{"formula": "Bi3Sb2AsSe3Te6", "case": "two-dimensional structure", "xc": "rVV10", "remark": "doubtful: it includes the strain energy of another functional's geometry", "enthalpy of mixing from the two-dimensional end members BiSbSeTe2 and BiAsSeTe2 of the same structure type [meV/atom]": 8.375}